Simulation summary

Task: estimate the r²SCAN result for Co2PdNi2 (110) (space group I4mm, #107) (7.1-Å-thick slab) (remark: doubtful: it includes the strain energy of another functional's geometry).
Answer: specific surface energy 2.06 J m⁻²

Q: What does MACE-MPA-0 (machine-learned potential) give for HfZrCO (11-20) (space group R3m, #160) (6.5-Å-thick slab)?
A: The specific surface energy is 2.08 J m⁻².

Task: estimate the DFT-LDA result for Ge5Si2C (11-20) (space group P3m1, #156) (5.6-Å-thick slab) (remark: doubtful: it includes the strain energy of another functional's geometry).
Answer: specific surface energy 0.77 J m⁻²

Q: What does GGA-PBE give for rutile MgF2 (101) (10.3-Å-thick slab)?
A: The specific surface energy is 0.71 J m⁻².

Experimentally, TaC (phase not stated) has a mean surface energy of 1.29 J/m² (1373 K).
Q: What does PET-MAD-S 1.6 (machine-learned potential) give for zinc-blende TaC (110) (15.3-Å-thick slab)?
A: The specific surface energy is 2.49 J m⁻².

Q: What does r²SCAN give for T2-MgAl2C2 (10-11) (7.9-Å-thick slab)?
A: The specific surface energy is 1.62 J m⁻².

Task: estimate the MACE-MPA-0 (machine-learned potential) result for PtCoSi4 (11-20) (space group R-3m, #166) (5.8-Å-thick slab).
Answer: specific surface energy 1.35 J m⁻²

Task: estimate the DFT-LDA result for rock-salt AgCl (001) (space group Fm-3m, #225) (10.9-Å-thick slab) (remark: doubtful: it includes the strain energy of another functional's geometry).
Answer: specific surface energy 0.33 J m⁻²

Task: estimate the DFT-LDA result for the (001) surface plane of karrooite (MgTi2O5) (space group Cmcm, #63) (5.1-Å-thick slab) (remark: doubtful: it includes the strain energy of another functional's geometry).
Answer: specific surface energy 1.68 J m⁻²

Task: estimate the GGA-PBEsol result for CsCl-type CoFe (110) (6.0-Å-thick slab) (remark: doubtful: it includes the strain energy of another functional's geometry).
Answer: specific surface energy 3.26 J m⁻²

Q: What does GGA-PBE give for NiFe (001) (space group Cccm, #66) (3.7-Å-thick slab)?
A: The specific surface energy is 2.25 J m⁻².

Q: What does MACE-MPA-0 (machine-learned potential) give for CuZn (11-20) (space group R-3m, #166) (5.3-Å-thick slab)?
A: The specific surface energy is 1.10 J m⁻².

Q: What does SevenNet-0 (machine-learned potential) give for the (010) surface of PtNiSi2 (space group Pmc21) (5.9 Å film)?
A: The specific surface energy is 1.62 J m⁻².

Task: estimate the GGA-PBEsol result for MnP-type WP (100) (space group Pnma, #62) (8.6-Å-thick slab) (remark: doubtful: it includes the strain energy of another functional's geometry).
Answer: specific surface energy 2.53 J m⁻²

Task: estimate the r²SCAN result for Ni3Fe (100) (space group Pmmn, #59) (8.0-Å-thick slab) (remark: doubtful: it includes the strain energy of another functional's geometry).
Answer: specific surface energy 2.17 J m⁻²

Q: What does PET-OMat-S (machine-learned potential) give for CuPt-ordered Ga2PAs (11-20) (4.0-Å-thick slab)?
A: The specific surface energy is 0.49 J m⁻².

Task: estimate the MACE-MPA-0 (machine-learned potential) result for L12 Fe3Pd (111) (space group Pm-3m, #221) (6.5-Å-thick slab).
Answer: specific surface energy 1.69 J m⁻²

Q: What does GGA-PBEsol give for the (0001) surface of Mo3InSe3 (space group P63/m) (9.0 Å film)?
A: The specific surface energy is 1.07 J m⁻².

Task: estimate the r²SCAN result for YLuO3 (11-20) (space group P3m1, #156) (7.3-Å-thick slab).
Answer: specific surface energy 1.63 J m⁻²

Task: estimate the PET-OMAD-S (machine-learned potential) result for MgSiP2 (010) (space group Pna21, #33) (12.1-Å-thick slab).
Answer: specific surface energy 0.78 J m⁻²

Q: What does GGA-PBEsol give for CaPbS2 (11-20) (space group R-3m, #166) (8.1-Å-thick slab)?
A: The specific surface energy is 0.64 J m⁻².

Experiment gives Fe (δ, Im-3m) a mean surface energy of 2.08 J/m² (solid at melting point).
Q: What does WC give for α-Fe (111) (4.0-Å-thick slab) (remark: doubtful: it includes the strain energy of another functional's geometry)?
A: The specific surface energy is 3.11 J m⁻².

Task: estimate the GGA-PBEsol result for Pt3S2Se4 (010) (space group C2/m, #12) (5.6-Å-thick slab).
Answer: specific surface energy 1.05 J m⁻²

Task: estimate the GGA-PBEsol result for Li2RhGa (110) (space group F-43m, #216) (8.4-Å-thick slab).
Answer: specific surface energy 1.18 J m⁻²

Task: estimate the MACE-MPA-0 (machine-learned potential) result for the (110) surface of Ru2CoNi (space group Pmmm) (6.3 Å film).
Answer: specific surface energy 2.16 J m⁻²

Task: estimate the PET-OMAD-S (machine-learned potential) result for the (10-10) surface of PtCuSn2 (space group P-3m1) (14.2 Å film).
Answer: specific surface energy 0.94 J m⁻²

When HfC (phase not stated) is measured, the mean surface energy is 2.13 J/m² (1723 K, multiphase equilibrium).
Q: What does GGA-PBEsol give for the (001) surface of rock-salt HfC (space group Fm-3m) (11.6 Å film) (remark: doubtful: it includes the strain energy of another functional's geometry)?
A: The specific surface energy is 2.00 J m⁻².

Task: estimate the PET-OMat-S (machine-learned potential) result for the (10-10) surface of ZrTaN2 (space group P-3m1) (7.8 Å film).
Answer: specific surface energy 1.34 J m⁻²

Q: What does GGA-PBE give for the (11-20) surface of CoCu (space group P-6m2) (6.2 Å film)?
A: The specific surface energy is 1.92 J m⁻².

Task: estimate the revPBE result for the (10-10) surface of La2Pd4CdPb (space group P-3m1) (12.1 Å film) (remark: doubtful: it includes the strain energy of another functional's geometry).
Answer: specific surface energy 1.05 J m⁻²

Q: What does PBE+rVV10L give for the (10-10) surface of wurtzite AlN (space group P63mc) (13.6 Å film) (remark: doubtful: it includes the strain energy of another functional's geometry)?
A: The specific surface energy is 2.35 J m⁻².

Task: estimate the GGA-PBE result for the (110) surface of Fe2CoNi (space group P4/mmm) (7.2 Å film).
Answer: specific surface energy 2.33 J m⁻²